Relaxed structures from a DFT study of Te on S's site in free-standing monolayer WSSe (Janus 2H)

They can include metastable forms and reference structures, such as a clean host or a free molecule. Learned potentials proposed many of the starting structures, and made any amorphous part.

A slab (S35Se36TeW36, charge +2), relaxed in r2SCAN+rVV10:
108
Lattice="19.4011 0 0 -9.7005 16.8018 0 0 0 19" pbc="T T F"
Se 6.465 1.87 7.646
Se 9.706 1.863 7.631
Se 12.935 1.863 7.643
Se 8.079 4.664 7.631
Se 11.32 4.671 7.629
Se 14.561 4.663 7.648
Se -3.229 7.47 7.643
Se 3.228 7.462 7.645
Se 6.466 7.471 7.63
Se 9.706 7.466 7.625
Se 12.934 7.465 7.629
Se -4.844 10.267 7.631
Se -1.618 10.263 7.637
Se 1.617 10.27 7.636
Se 4.854 10.267 7.632
Se 8.082 10.268 7.63
Se 11.319 10.275 7.631
Se -6.47 13.07 7.646
Se -3.234 13.075 7.638
Se 0.005 13.066 7.634
Se 3.233 13.068 7.636
Se 6.47 13.077 7.645
Se -1.622 15.867 7.638
Se 1.621 15.873 7.636
Se 3.219 1.865 7.696
Se 16.18 1.871 7.69
Se -1.613 4.655 7.691
Se 1.612 4.662 7.693
Se 4.85 4.662 7.652
Se 0.005 7.454 7.659
Se 9.706 13.072 7.652
Se -8.089 15.884 7.696
Se -4.853 15.871 7.659
Se 4.866 15.873 7.659
Se 8.087 15.876 7.694
Se 0.006 1.864 7.809
W 6.475 0.01 9.347
W 8.1 2.795 9.335
W 11.314 2.812 9.333
W 6.473 5.616 9.336
W 9.693 5.596 9.326
W 12.939 5.599 9.333
W -1.609 8.402 9.346
W 1.62 8.419 9.346
W 4.846 8.4 9.334
W 8.095 8.395 9.327
W 11.318 8.411 9.327
W 14.541 8.4 9.333
W -6.454 11.191 9.335
W -3.231 11.212 9.334
W -0.008 11.198 9.335
W 3.243 11.196 9.334
W 6.467 11.207 9.334
W 9.692 11.19 9.336
W -4.854 13.992 9.347
W -1.604 13.995 9.336
W 1.617 14.012 9.335
W 4.837 13.992 9.345
W -0.007 16.796 9.334
W 3.237 16.796 9.345
W 16.158 0.005 9.385
W 1.66 2.84 9.437
W 4.859 2.798 9.361
W 14.528 2.798 9.357
W 17.75 2.821 9.432
W -3.242 5.623 9.357
W -0.008 5.608 9.385
W 3.254 5.608 9.36
W -8.076 13.997 9.362
W 8.089 13.981 9.36
W 9.688 16.747 9.438
W -6.441 16.788 9.384
S 3.29 1.861 10.919
S 6.492 1.872 10.879
S 9.708 1.864 10.865
S 12.908 1.864 10.876
S 16.105 1.87 10.921
S -1.649 4.72 10.921
S 1.643 4.731 10.923
S 4.877 4.677 10.883
S 8.087 4.668 10.862
S 11.313 4.676 10.861
S 14.538 4.675 10.88
S -3.243 7.492 10.876
S 0.005 7.492 10.89
S 3.24 7.485 10.877
S 6.475 7.479 10.863
S 9.708 7.464 10.857
S 12.925 7.468 10.861
S -4.843 10.264 10.865
S -1.621 10.273 10.869
S 1.619 10.283 10.869
S 4.856 10.265 10.865
S 8.079 10.257 10.863
S 11.32 10.266 10.862
S -6.458 13.045 10.879
S 9.707 13.041 10.883
S -3.224 13.068 10.869
S 0.007 13.065 10.866
S 3.222 13.061 10.869
S 6.456 13.055 10.876
S -8.048 15.825 10.919
S 8.042 15.815 10.923
S -4.818 15.85 10.891
S -1.612 15.862 10.869
S 1.611 15.871 10.869
S 4.833 15.853 10.889
Te 0.003 1.866 11.375

A slab (S35Se36TeW36, charge +1, net moment 1 μB), relaxed in r2SCAN+rVV10:
108
Lattice="19.4011 0 0 -9.7005 16.8018 0 0 0 19" pbc="T T F"
Se 6.466 1.867 7.65
Se 9.703 1.865 7.639
Se 12.935 1.864 7.647
Se 8.082 4.665 7.638
Se 11.318 4.668 7.637
Se -3.231 7.469 7.648
Se 3.231 7.465 7.649
Se 6.467 7.469 7.638
Se 9.703 7.467 7.635
Se 12.935 7.466 7.638
Se -4.847 10.268 7.639
Se -1.616 10.265 7.643
Se 1.616 10.268 7.642
Se 4.852 10.268 7.639
Se 8.083 10.268 7.638
Se 11.318 10.271 7.639
Se -3.234 13.072 7.644
Se 0.002 13.068 7.641
Se 3.234 13.069 7.642
Se 6.468 13.072 7.649
Se -1.62 15.867 7.644
Se 1.619 15.87 7.643
Se 3.223 1.865 7.694
Se 16.177 1.868 7.69
Se -1.612 4.658 7.691
Se 1.612 4.661 7.691
Se 4.85 4.664 7.654
Se 14.557 4.665 7.652
Se 0.002 7.457 7.661
Se -6.467 13.069 7.65
Se 9.704 13.071 7.655
Se -8.088 15.879 7.694
Se -4.855 15.872 7.662
Se 4.861 15.873 7.662
Se 8.088 15.875 7.691
Se 0.004 1.866 7.804
W 8.092 2.798 9.34
W 11.314 2.804 9.339
W 6.473 5.607 9.341
W 9.698 5.6 9.335
W 12.933 5.601 9.34
W -1.615 8.405 9.349
W 1.619 8.411 9.349
W 4.851 8.403 9.339
W 8.088 8.398 9.335
W 11.318 8.404 9.335
W 14.546 8.403 9.34
W -6.461 11.195 9.341
W -3.232 11.205 9.34
W -0.002 11.201 9.341
W 3.236 11.199 9.339
W 6.467 11.2 9.34
W 9.697 11.194 9.342
W -1.611 13.998 9.342
W 1.617 14.004 9.341
W 4.843 13.995 9.349
W -0.002 16.8 9.34
W 3.23 16.798 9.349
W 6.474 0.002 9.351
W 1.661 2.831 9.432
W 4.864 2.801 9.361
W 14.532 2.801 9.358
W 17.743 2.823 9.428
W -3.242 5.617 9.359
W -0.001 5.612 9.383
W 3.247 5.611 9.36
W -8.076 13.99 9.362
W -4.849 13.996 9.351
W 8.081 13.985 9.36
W 9.695 16.749 9.432
W -6.449 16.792 9.385
W 6.458 16.799 9.384
S 3.291 1.861 10.92
S 6.488 1.869 10.882
S 9.705 1.866 10.872
S 12.913 1.864 10.88
S 16.108 1.866 10.919
S -1.644 4.719 10.918
S 1.642 4.725 10.921
S 4.871 4.677 10.885
S 8.088 4.668 10.87
S 11.312 4.672 10.869
S 14.537 4.676 10.883
S -3.243 7.488 10.881
S 0.003 7.492 10.892
S 3.241 7.483 10.881
S 6.472 7.474 10.87
S 9.704 7.466 10.866
S 12.928 7.468 10.869
S -4.846 10.266 10.872
S -1.618 10.273 10.875
S 1.618 10.278 10.875
S 4.853 10.267 10.871
S 8.081 10.259 10.87
S 11.318 10.264 10.87
S -6.457 13.049 10.883
S 9.704 13.047 10.886
S -3.227 13.066 10.876
S 0.004 13.067 10.873
S 3.226 13.062 10.875
S 6.456 13.054 10.881
S -8.05 15.823 10.919
S 8.047 15.817 10.921
S -4.823 15.854 10.895
S -1.611 15.863 10.876
S 1.611 15.868 10.875
S 4.832 15.855 10.891
Te 0.001 1.867 11.365

A slab (S35Se36TeW36, charge +1, net moment 1 μB), relaxed in r2SCAN+rVV10:
108
Lattice="19.4011 0 0 -9.7005 16.8018 0 0 0 19" pbc="T T F"
Se 9.7 1.867 7.644
Se 12.935 1.865 7.648
Se 8.085 4.666 7.644
Se 11.316 4.667 7.642
Se -3.234 7.468 7.65
Se 6.466 7.466 7.645
Se 9.701 7.47 7.642
Se 12.936 7.468 7.644
Se -4.849 10.271 7.645
Se -1.614 10.267 7.648
Se 1.615 10.266 7.647
Se 4.85 10.27 7.643
Se 8.086 10.267 7.644
Se 11.317 10.268 7.645
Se -3.235 13.068 7.65
Se -0.001 13.069 7.647
Se 3.235 13.067 7.646
Se 6.465 13.067 7.65
Se -1.617 15.867 7.649
Se 1.616 15.866 7.646
Se 3.229 1.865 7.689
Se 6.466 1.864 7.653
Se 16.175 1.866 7.683
Se -1.61 4.66 7.686
Se 1.612 4.659 7.689
Se 4.849 4.667 7.655
Se 14.552 4.669 7.652
Se 0 7.463 7.66
Se 3.235 7.467 7.651
Se -6.463 13.068 7.653
Se 9.702 13.072 7.655
Se -8.086 15.875 7.69
Se -4.856 15.873 7.665
Se 4.857 15.873 7.66
Se 8.091 15.875 7.686
Se 0.001 1.871 7.797
W 9.701 0.003 9.345
W 8.085 2.8 9.345
W 11.317 2.799 9.343
W 6.475 5.6 9.347
W 9.701 5.605 9.342
W 12.926 5.601 9.344
W -4.852 8.408 9.344
W 4.853 8.408 9.345
W 8.082 8.399 9.343
W 11.32 8.399 9.342
W -3.23 11.199 9.346
W 0.001 11.206 9.346
W 3.231 11.199 9.344
W 6.469 11.195 9.344
W 9.701 11.2 9.347
W 12.934 11.196 9.346
W -1.618 13.999 9.348
W 1.619 13.998 9.345
W 4.847 14 9.35
W 3.224 16.798 9.349
W 1.666 2.822 9.426
W 4.866 2.806 9.361
W 14.536 2.806 9.355
W 17.735 2.823 9.424
W -3.24 5.611 9.357
W 0 5.62 9.379
W 3.24 5.611 9.36
W -1.621 8.404 9.351
W 1.621 8.404 9.351
W -8.074 13.985 9.361
W -4.845 14 9.355
W 8.075 13.986 9.359
W -6.458 16.795 9.384
W -3.223 16.798 9.354
W 6.459 16.794 9.377
W 9.701 16.756 9.424
S 3.294 1.861 10.92
S 6.483 1.865 10.885
S 9.702 1.87 10.876
S 12.92 1.865 10.88
S 16.106 1.859 10.914
S -1.639 4.718 10.913
S 1.638 4.717 10.914
S 4.865 4.679 10.887
S 8.092 4.668 10.876
S 11.311 4.667 10.874
S 14.536 4.678 10.882
S -3.244 7.481 10.882
S 0 7.493 10.892
S 3.244 7.482 10.883
S 6.469 7.469 10.876
S 9.701 7.47 10.874
S 12.934 7.468 10.875
S -4.85 10.27 10.878
S -1.614 10.271 10.879
S 1.616 10.271 10.879
S 4.85 10.271 10.877
S 8.086 10.262 10.876
S 11.316 10.262 10.876
S -6.455 13.051 10.886
S -3.23 13.062 10.882
S 0.001 13.07 10.878
S 3.232 13.063 10.878
S 6.455 13.052 10.883
S 9.7 13.055 10.886
S -8.054 15.82 10.917
S 8.054 15.821 10.914
S -4.83 15.86 10.896
S -1.607 15.864 10.881
S 1.61 15.864 10.878
S 4.831 15.86 10.89
Te -0.001 1.872 11.358

A slab (S35Se36TeW36), relaxed in r2SCAN+rVV10:
108
Lattice="19.4011 0 0 -9.7005 16.8018 0 0 0 19" pbc="T T F"
Se 9.701 1.865 7.64
Se 8.082 4.666 7.638
Se 11.32 4.666 7.638
Se 6.466 7.466 7.638
Se 9.701 7.467 7.633
Se 12.936 7.466 7.638
Se -4.848 10.268 7.639
Se -1.615 10.265 7.645
Se 1.616 10.265 7.645
Se 4.849 10.269 7.64
Se 8.084 10.27 7.638
Se 11.318 10.27 7.638
Se -3.234 13.07 7.645
Se 0 13.068 7.642
Se 3.235 13.07 7.645
Se -1.619 15.868 7.645
Se 1.619 15.868 7.645
Se 3.223 1.866 7.696
Se 6.464 1.865 7.651
Se 12.938 1.864 7.65
Se 16.179 1.866 7.696
Se -1.611 4.658 7.696
Se 1.611 4.659 7.697
Se 4.846 4.664 7.656
Se 14.556 4.664 7.656
Se -3.23 7.465 7.651
Se 0.001 7.457 7.665
Se 3.231 7.466 7.651
Se -6.466 13.071 7.65
Se 6.467 13.072 7.651
Se 9.701 13.074 7.655
Se -8.088 15.878 7.697
Se -4.86 15.874 7.665
Se 4.86 15.873 7.665
Se 8.09 15.878 7.696
Se 0 1.867 7.809
W 9.701 -0.001 9.34
W 8.088 2.801 9.34
W 11.313 2.8 9.339
W 6.472 5.603 9.34
W 9.701 5.601 9.333
W 12.93 5.603 9.341
W -4.852 8.404 9.339
W 4.854 8.404 9.34
W 8.085 8.4 9.333
W 11.317 8.4 9.333
W -6.465 11.197 9.339
W -3.232 11.201 9.34
W 0 11.203 9.342
W 3.233 11.201 9.341
W 6.466 11.197 9.34
W 9.701 11.196 9.34
W -1.615 14.001 9.342
W 1.616 14 9.342
W 1.661 2.826 9.434
W 4.867 2.802 9.362
W 14.535 2.802 9.362
W 17.74 2.826 9.435
W 0 5.614 9.388
W 3.244 5.614 9.362
W 16.158 5.614 9.362
W -1.618 8.407 9.351
W 1.619 8.407 9.351
W -8.076 13.986 9.362
W -4.845 13.997 9.351
W 4.846 13.996 9.351
W 8.078 13.987 9.362
W -6.455 16.795 9.389
W -3.227 16.8 9.351
W 3.227 16.8 9.351
W 6.456 16.795 9.387
W 9.701 16.752 9.435
S 3.294 1.863 10.922
S 6.488 1.866 10.881
S 9.701 1.867 10.87
S 12.913 1.866 10.881
S 16.107 1.862 10.921
S -1.643 4.722 10.922
S 1.643 4.721 10.921
S 4.869 4.678 10.884
S 8.09 4.67 10.867
S 11.312 4.669 10.867
S 14.533 4.677 10.884
S -3.243 7.486 10.881
S 0.001 7.494 10.894
S 3.244 7.486 10.881
S 6.473 7.471 10.867
S 9.701 7.467 10.862
S 12.929 7.471 10.867
S -4.85 10.268 10.87
S -1.617 10.276 10.875
S 1.618 10.276 10.875
S 4.851 10.268 10.87
S 8.084 10.261 10.867
S 11.318 10.261 10.867
S 9.701 13.047 10.884
S -6.456 13.05 10.881
S -3.227 13.063 10.875
S 0 13.068 10.872
S 3.227 13.063 10.875
S 6.457 13.05 10.881
S -8.049 15.818 10.921
S 8.05 15.819 10.921
S -4.827 15.855 10.894
S -1.609 15.865 10.875
S 1.61 15.865 10.875
S 4.828 15.855 10.893
Te 0 1.868 11.367

A slab (S35Se36TeW36), relaxed in HSE06:
108
Lattice="19.3317 0 0 -9.6658 16.7417 0 0 0 19" pbc="T T F"
Se 9.666 1.859 7.647
Se 8.053 4.65 7.646
Se 11.279 4.649 7.646
Se 6.443 7.44 7.646
Se 9.666 7.441 7.642
Se 12.89 7.44 7.646
Se -4.832 10.232 7.647
Se 4.832 10.232 7.647
Se 8.055 10.233 7.646
Se 11.277 10.233 7.646
Se 0 13.022 7.649
Se 3.212 1.861 7.703
Se 6.441 1.859 7.658
Se 12.891 1.858 7.657
Se 16.12 1.86 7.702
Se -1.606 4.642 7.702
Se 1.606 4.642 7.702
Se 4.828 4.648 7.663
Se 14.503 4.648 7.663
Se -3.219 7.439 7.657
Se 0 7.43 7.672
Se 3.22 7.44 7.657
Se -1.61 10.229 7.651
Se 1.61 10.229 7.651
Se -6.444 13.025 7.657
Se -3.224 13.024 7.651
Se 3.224 13.024 7.651
Se 6.444 13.025 7.657
Se 9.666 13.027 7.663
Se -8.06 15.821 7.703
Se -4.843 15.818 7.672
Se -1.614 15.812 7.651
Se 1.613 15.812 7.651
Se 4.843 15.817 7.672
Se 8.06 15.821 7.703
Se 0 1.861 7.812
W 9.666 -0.001 9.343
W 8.059 2.791 9.343
W 11.273 2.79 9.343
W 6.449 5.583 9.344
W 9.666 5.581 9.337
W 12.884 5.583 9.344
W -4.835 8.375 9.343
W 4.836 8.375 9.343
W 8.056 8.37 9.337
W 11.276 8.37 9.337
W -6.442 11.157 9.343
W -3.221 11.162 9.343
W 0 11.163 9.344
W 3.221 11.162 9.343
W 6.442 11.157 9.343
W 9.666 11.156 9.344
W -1.61 13.951 9.344
W 1.61 13.951 9.344
W 6.45 -0.001 9.353
W 1.655 2.816 9.435
W 4.849 2.792 9.365
W 14.482 2.792 9.364
W 17.677 2.816 9.435
W -3.231 5.594 9.364
W 0 5.594 9.389
W 3.232 5.594 9.364
W -1.613 8.377 9.353
W 1.613 8.377 9.353
W -8.048 13.937 9.364
W -4.829 13.947 9.353
W 4.829 13.947 9.353
W 8.048 13.937 9.364
W -6.433 16.736 9.39
W 3.216 16.74 9.353
W 6.433 16.735 9.389
W 9.666 16.692 9.435
S 3.282 1.857 10.92
S 6.464 1.859 10.88
S 9.666 1.86 10.869
S 12.867 1.859 10.88
S 16.05 1.856 10.919
S -1.637 4.705 10.92
S 1.637 4.705 10.92
S 4.851 4.661 10.883
S 8.061 4.653 10.867
S 11.271 4.653 10.867
S 14.481 4.661 10.883
S 6.449 7.445 10.867
S 9.666 7.441 10.862
S 12.883 7.445 10.867
S -3.231 7.459 10.88
S 0 7.468 10.891
S 3.232 7.46 10.88
S -4.832 10.231 10.869
S -1.611 10.239 10.873
S 1.612 10.239 10.873
S 4.833 10.232 10.869
S 8.054 10.225 10.867
S 11.278 10.225 10.867
S -6.433 13.004 10.88
S -3.215 13.017 10.873
S 0 13.021 10.87
S 3.215 13.017 10.873
S 6.433 13.004 10.88
S 9.666 13.001 10.883
S -8.021 15.762 10.92
S -4.81 15.799 10.892
S -1.604 15.808 10.873
S 1.604 15.808 10.873
S 4.81 15.798 10.891
S 8.021 15.762 10.92
Te 0 1.861 11.358

A slab (S35Se36TeW36, charge -1, net moment 1 μB), relaxed in r2SCAN+rVV10:
108
Lattice="19.4011 0 0 -9.7005 16.8018 0 0 0 19" pbc="T T F"
Se 9.701 1.865 7.643
Se 8.082 4.666 7.643
Se 11.32 4.666 7.643
Se 6.466 7.466 7.642
Se 9.701 7.467 7.639
Se 12.936 7.466 7.642
Se -4.849 10.268 7.645
Se 4.85 10.268 7.645
Se 8.085 10.27 7.643
Se 11.317 10.27 7.643
Se -3.234 13.07 7.649
Se 0 13.068 7.648
Se 3.235 13.07 7.648
Se -1.619 15.869 7.65
Se 1.619 15.869 7.65
Se 3.224 1.866 7.699
Se 6.464 1.865 7.656
Se 12.938 1.865 7.656
Se 16.178 1.866 7.699
Se -1.61 4.658 7.701
Se 1.611 4.658 7.701
Se 4.846 4.664 7.66
Se 14.556 4.664 7.66
Se -3.231 7.466 7.656
Se 0 7.457 7.669
Se 3.231 7.466 7.656
Se -1.615 10.265 7.65
Se 1.616 10.265 7.65
Se -6.466 13.071 7.656
Se 6.467 13.071 7.656
Se 9.701 13.073 7.659
Se -8.088 15.877 7.702
Se -4.859 15.873 7.67
Se 4.86 15.873 7.67
Se 8.089 15.877 7.702
Se 0 1.866 7.82
W 9.701 0.001 9.342
W 8.091 2.8 9.342
W 11.311 2.8 9.342
W 6.471 5.604 9.344
W 9.701 5.6 9.335
W 12.931 5.604 9.344
W 4.855 8.404 9.341
W 8.083 8.4 9.336
W 11.319 8.4 9.336
W 14.547 8.404 9.341
W -6.465 11.196 9.343
W -3.233 11.203 9.343
W 0 11.202 9.343
W 3.234 11.203 9.343
W 6.466 11.196 9.343
W 9.701 11.197 9.342
W -1.617 14.001 9.345
W 1.618 14 9.345
W 1.667 2.827 9.438
W 4.865 2.802 9.363
W 14.536 2.802 9.363
W 17.734 2.827 9.438
W 0 5.616 9.389
W 3.244 5.613 9.365
W 16.158 5.613 9.365
W -1.616 8.406 9.354
W 1.617 8.406 9.354
W -4.843 13.996 9.353
W 4.844 13.996 9.352
W 8.08 13.984 9.365
W 11.322 13.984 9.365
W 9.701 16.747 9.437
W -6.454 16.797 9.391
W -3.227 16.799 9.354
W 3.228 16.799 9.354
W 6.455 16.797 9.391
S 3.297 1.862 10.922
S 6.488 1.867 10.88
S 9.701 1.866 10.871
S 12.914 1.867 10.88
S 16.105 1.862 10.922
S -1.642 4.723 10.921
S 1.643 4.723 10.921
S 4.869 4.677 10.884
S 8.091 4.67 10.866
S 11.311 4.67 10.866
S 14.533 4.677 10.884
S -3.244 7.486 10.88
S 0 7.494 10.894
S 3.245 7.486 10.88
S 6.472 7.472 10.868
S 9.701 7.466 10.862
S 12.93 7.471 10.868
S -4.85 10.267 10.869
S -1.617 10.276 10.874
S 1.618 10.276 10.874
S 4.851 10.267 10.869
S 8.085 10.261 10.867
S 11.317 10.261 10.867
S 9.701 13.045 10.885
S -6.455 13.05 10.88
S -3.227 13.064 10.875
S 0 13.067 10.871
S 3.228 13.063 10.875
S 6.455 13.05 10.88
S -8.049 15.817 10.921
S 8.05 15.817 10.921
S -4.827 15.854 10.893
S -1.608 15.866 10.874
S 1.609 15.865 10.874
S 4.828 15.854 10.893
Te 0 1.866 11.361

A slab (S35Se36TeW36, charge -2), relaxed in r2SCAN+rVV10:
108
Lattice="19.4011 0 0 -9.7005 16.8018 0 0 0 19" pbc="T T F"
Se 9.701 1.863 7.643
Se 6.466 7.464 7.643
Se 12.936 7.465 7.643
Se -3.235 13.067 7.65
Se 3.235 13.067 7.648
Se 3.227 1.861 7.696
Se 6.463 1.864 7.666
Se 12.939 1.865 7.665
Se 16.175 1.862 7.695
Se -1.61 4.66 7.71
Se 1.611 4.66 7.71
Se 4.847 4.663 7.67
Se 8.081 4.663 7.658
Se 11.321 4.664 7.657
Se 14.555 4.664 7.669
Se -3.233 7.467 7.667
Se 0.001 7.455 7.669
Se 3.234 7.466 7.667
Se 9.701 7.47 7.657
Se -4.849 10.268 7.656
Se -1.617 10.263 7.665
Se 1.618 10.263 7.665
Se 4.85 10.267 7.655
Se 8.086 10.27 7.655
Se 11.317 10.27 7.655
Se -6.464 13.071 7.669
Se 0 13.071 7.664
Se 6.466 13.071 7.667
Se 9.702 13.071 7.66
Se -8.085 15.875 7.716
Se -4.859 15.872 7.681
Se -1.618 15.868 7.66
Se 1.618 15.868 7.659
Se 4.86 15.872 7.678
Se 8.087 15.875 7.715
Se 0 1.874 7.842
W 9.701 0.01 9.35
W 9.701 5.598 9.347
W 8.067 8.398 9.347
W 11.334 8.398 9.347
W 3.251 0.005 9.4
W 16.15 0.005 9.398
W 1.693 2.825 9.446
W 4.853 2.796 9.372
W 8.101 2.789 9.351
W 11.301 2.79 9.35
W 14.549 2.796 9.37
W 17.708 2.826 9.446
W 0 5.626 9.397
W 3.245 5.611 9.374
W 6.468 5.613 9.353
W 12.934 5.613 9.352
W 16.158 5.611 9.374
W -1.605 8.396 9.363
W 1.607 8.397 9.363
W 4.868 8.399 9.351
W 14.534 8.399 9.351
W -3.237 11.212 9.353
W 0.001 11.2 9.355
W 3.238 11.212 9.352
W 6.466 11.194 9.353
W 9.701 11.207 9.353
W 12.936 11.194 9.354
W -4.83 13.992 9.363
W -1.633 13.998 9.355
W 1.634 13.997 9.354
W 4.831 13.992 9.361
W 8.09 13.975 9.374
W 11.312 13.975 9.375
W 9.701 16.743 9.447
W -3.227 16.797 9.364
W 3.228 16.797 9.362
S 3.301 1.859 10.941
S 6.487 1.867 10.885
S 9.702 1.865 10.885
S 12.915 1.867 10.884
S 16.101 1.859 10.94
S -1.642 4.723 10.927
S 1.643 4.722 10.927
S 4.87 4.675 10.891
S 8.087 4.666 10.871
S 11.315 4.666 10.871
S 14.532 4.674 10.89
S -3.245 7.487 10.885
S 0.001 7.492 10.91
S 3.246 7.487 10.885
S 6.472 7.468 10.884
S 9.701 7.47 10.866
S 12.93 7.468 10.884
S -4.849 10.265 10.878
S -1.619 10.273 10.879
S 1.621 10.273 10.879
S 4.85 10.266 10.877
S 8.085 10.261 10.875
S 11.316 10.26 10.875
S 9.701 13.045 10.902
S -6.454 13.052 10.887
S -3.227 13.061 10.892
S 0.001 13.072 10.874
S 3.229 13.061 10.891
S 6.454 13.052 10.886
S -8.046 15.815 10.925
S 8.046 15.815 10.924
S -4.827 15.853 10.901
S -1.607 15.865 10.881
S 1.608 15.865 10.88
S 4.827 15.853 10.899
Te 0 1.874 11.357

A slab (S35Se36TeW36, charge -2, net moment 2 μB), relaxed in r2SCAN+rVV10:
108
Lattice="19.4011 0 0 -9.7005 16.8018 0 0 0 19" pbc="T T F"
Se 9.703 1.863 7.643
Se 8.083 4.665 7.649
Se 6.467 7.465 7.642
Se 9.703 7.468 7.648
Se 12.938 7.465 7.642
Se 11.319 10.269 7.649
Se -3.233 13.068 7.649
Se 3.237 13.068 7.648
Se 3.227 1.864 7.699
Se 6.467 1.865 7.664
Se 12.939 1.865 7.664
Se 16.179 1.864 7.699
Se -1.608 4.657 7.71
Se 1.613 4.658 7.707
Se 4.849 4.663 7.668
Se 11.322 4.665 7.65
Se 14.557 4.663 7.666
Se -3.228 7.466 7.665
Se 0.002 7.454 7.669
Se 3.233 7.466 7.665
Se -4.846 10.267 7.652
Se -1.614 10.264 7.656
Se 1.619 10.264 7.658
Se 4.851 10.267 7.651
Se 8.087 10.269 7.65
Se -6.465 13.071 7.665
Se 0.003 13.068 7.657
Se 6.47 13.072 7.665
Se 9.703 13.071 7.659
Se -8.085 15.877 7.711
Se -4.859 15.872 7.677
Se -1.616 15.867 7.657
Se 1.621 15.867 7.655
Se 4.863 15.872 7.678
Se 8.09 15.877 7.708
Se 0.003 1.87 7.836
W 9.705 0.006 9.346
W 8.102 2.798 9.346
W 11.304 2.795 9.346
W 6.475 5.61 9.347
W 9.701 5.596 9.341
W 12.934 5.61 9.347
W 4.867 8.402 9.347
W 8.075 8.396 9.34
W 11.331 8.399 9.34
W 14.538 8.4 9.347
W -3.23 11.208 9.347
W 0 11.198 9.35
W 3.238 11.208 9.347
W 6.466 11.192 9.347
W 9.704 11.203 9.347
W 12.936 11.192 9.348
W -1.625 13.996 9.349
W 1.63 13.999 9.349
W 3.251 0.001 9.396
W 16.158 0.001 9.395
W 1.685 2.828 9.444
W 4.858 2.798 9.369
W 14.547 2.8 9.369
W 17.721 2.824 9.444
W 0.004 5.621 9.396
W 3.245 5.609 9.37
W 16.157 5.608 9.37
W -1.603 8.404 9.359
W 1.608 8.402 9.359
W -4.832 13.995 9.359
W 4.836 13.993 9.358
W 8.092 13.983 9.369
W 11.313 13.98 9.37
W 9.7 16.74 9.445
W -3.227 16.795 9.359
W 3.228 16.795 9.358
S 3.301 1.86 10.933
S 6.492 1.867 10.879
S 9.703 1.865 10.878
S 12.915 1.866 10.879
S 16.104 1.86 10.932
S -1.641 4.722 10.924
S 1.646 4.723 10.926
S 4.873 4.676 10.886
S 8.091 4.668 10.869
S 11.315 4.668 10.867
S 14.532 4.676 10.887
S -3.241 7.487 10.879
S 0.002 7.492 10.903
S 3.246 7.487 10.879
S 6.475 7.469 10.876
S 9.703 7.468 10.861
S 12.93 7.469 10.876
S -4.847 10.266 10.871
S -1.617 10.274 10.877
S 1.622 10.274 10.875
S 4.851 10.266 10.872
S 8.087 10.26 10.868
S 11.319 10.26 10.87
S 9.702 13.044 10.894
S -6.453 13.051 10.88
S -3.225 13.061 10.883
S 0.003 13.069 10.87
S 3.229 13.061 10.883
S 6.459 13.051 10.879
S -8.045 15.816 10.923
S 8.049 15.815 10.925
S -4.825 15.853 10.897
S -1.605 15.864 10.875
S 1.61 15.864 10.876
S 4.83 15.853 10.895
Te 0.003 1.87 11.358

A slab (S35Se36TeW36, charge +1, net moment 1 μB), relaxed in HSE06:
108
Lattice="19.3317 0 0 -9.6658 16.7417 0 0 0 19" pbc="T T F"
Se 9.668 1.859 7.644
Se 8.052 4.648 7.643
Se 11.278 4.651 7.642
Se 6.443 7.442 7.642
Se 9.668 7.441 7.638
Se 12.889 7.44 7.642
Se -4.83 10.231 7.644
Se -1.611 10.228 7.649
Se 1.61 10.23 7.648
Se 4.834 10.232 7.644
Se 8.054 10.231 7.642
Se 11.277 10.235 7.643
Se -3.223 13.025 7.65
Se 0.002 13.021 7.646
Se 3.223 13.022 7.648
Se -1.614 15.811 7.649
Se 1.613 15.813 7.649
Se 3.21 1.859 7.702
Se 6.441 1.86 7.656
Se 12.889 1.858 7.654
Se 16.12 1.862 7.698
Se -1.606 4.641 7.699
Se 1.606 4.643 7.7
Se 4.831 4.648 7.66
Se 14.505 4.648 7.66
Se -3.219 7.441 7.654
Se 0.002 7.43 7.67
Se 3.219 7.438 7.655
Se -6.444 13.024 7.656
Se 6.444 13.026 7.655
Se 9.669 13.026 7.66
Se -8.06 15.824 7.703
Se -4.839 15.816 7.668
Se 4.844 15.817 7.669
Se 8.06 15.819 7.698
Se 0.003 1.86 7.808
W 9.664 -0.001 9.341
W 8.063 2.789 9.341
W 11.274 2.794 9.34
W 6.45 5.587 9.342
W 9.664 5.581 9.334
W 12.885 5.582 9.341
W 4.834 8.374 9.34
W 8.059 8.369 9.334
W 11.277 8.374 9.334
W 14.494 8.374 9.34
W -6.439 11.155 9.341
W -3.221 11.164 9.341
W -0.002 11.162 9.342
W 3.224 11.16 9.341
W 6.444 11.16 9.34
W 9.663 11.155 9.342
W -1.607 13.949 9.343
W 1.611 13.953 9.342
W 6.45 0.001 9.352
W 1.654 2.821 9.436
W 4.847 2.792 9.364
W 14.48 2.791 9.361
W 17.68 2.813 9.432
W -3.23 5.597 9.362
W -0.001 5.591 9.388
W 3.234 5.591 9.363
W -1.611 8.375 9.351
W 1.614 8.38 9.351
W -8.047 13.939 9.364
W -4.831 13.947 9.352
W 4.826 13.945 9.351
W 8.052 13.935 9.362
W -6.426 16.732 9.388
W 3.218 16.739 9.351
W 6.437 16.738 9.387
W 9.66 16.692 9.435
S 3.28 1.854 10.92
S 6.465 1.862 10.88
S 9.67 1.86 10.869
S 12.865 1.858 10.879
S 16.049 1.859 10.919
S -1.639 4.702 10.919
S 1.637 4.708 10.922
S 4.855 4.661 10.883
S 8.06 4.652 10.866
S 11.271 4.656 10.865
S 14.484 4.66 10.881
S 6.449 7.448 10.866
S 9.669 7.44 10.861
S 12.881 7.443 10.865
S -3.232 7.462 10.879
S 0.003 7.466 10.891
S 3.23 7.457 10.879
S -4.83 10.23 10.869
S -1.613 10.237 10.873
S 1.612 10.242 10.873
S 4.836 10.231 10.868
S 8.052 10.222 10.866
S 11.277 10.228 10.865
S -6.434 13.002 10.88
S -3.216 13.019 10.873
S 0.004 13.021 10.87
S 3.214 13.015 10.873
S 6.433 13.006 10.878
S 9.669 12.999 10.883
S -8.022 15.766 10.919
S -4.806 15.798 10.893
S -1.605 15.807 10.873
S 1.604 15.811 10.872
S 4.814 15.798 10.89
S 8.018 15.759 10.921
Te 0.002 1.861 11.362
